Ba2LiCu (P4/mmm) was studied in r²SCAN, where its density equals 3.957 g/cm³, its mean distance to the nearest neighbour equals 3.515 Å, its lattice constant a equals 4.022 Å, its lattice constant c equals 8.955 Å and its mean distance from the Li site to its 8 nearest neighbours equals 3.866 Å.